DFT results

## fluorinated monoclinic HfO2(001), with 7.6 bridging F per nm², then modified (O replaced by 2 F: 5.7 per nm²), recoil ejection of F from the surface, kick along the outward normal to the F atom, which has 3 F-Hf bonds to the surface and lies 2.37 Å below the highest atom, 1.06 nm² cell at 0 K, one trajectory after a recoil of 16.62 eV
r2SCAN molecular dynamics results
gain in potential energy (at 44.93 fs): 9.60 eV
gain in potential energy (at 55.16 fs): 10.45 eV
gain in potential energy (at 67.64 fs): 10.40 eV